Task: estimate the r²SCAN result for K3B6O10Cl in R3m, No. 160.
Answer: avg. Bader vol. (K) 19.8 Å³, avg. Bader vol. (B) 1.4 Å³, avg. Bader vol. (O) 15.1 Å³ and avg. Bader vol. (Cl) 40.4 Å³

Q: What does r²SCAN+rVV10 give for Th3GeSe2 in Immm, No. 71?
A: The shortest Th–Ge bond length is 2.95 angstrom and the shortest Th–Se bond length is 2.98 angstrom.

Q: What does r²SCAN+rVV10 give for Fr2Rb2CdSb2 in R-3m, No. 166?
A: The energy spacing of the two uppermost valence bands is 0.32 eV.

Q: What does r²SCAN give for Cu6WSiS8 in P63mc, No. 186?
A: The C11 is 104 GPa, the C12 is 50.1 GPa, the C13 is 44.8 GPa, the C33 is 124 GPa and the C44 is 26.1 GPa.